Calculated properties

Compound & Symmetry & Functional & R2SCAN gap with the coupling [eV] \\
\hline
InRhF$_6$ & R-3, no. 148 & r²SCAN+SOC & 2.15 \\
C18H13BrS & P-1 & r²SCAN+SOC & 2.65 \\